{"formula": "Be1 S2 Zn1", "sg": "P3m1", "xc": "GW (G0W0@PBE)", "calculated band gap [eV]": 4.37}